Calculated properties

Formula	Space group	Case	Theory	ΔE$_{sub}$ [eV]
La$_{2}$PbS$_{4}$	I-42d	Al on the Pb site, 1 in 4	MACE-MPA-0 (machine-learned potential)	-0.53
TiNbAl$_{6}$	C2/m	In on the Al site (next to 8 Al, 1 Nb and 3 Ti), 1 in 18	PET-OMat-S (machine-learned potential)	0.84